First-principles data

When the (01-15) face of Sr3V2O8 (No. 166) is calculated with r2SCAN meta-GGA, the ΔE_ads of H2O is -1.01 eV.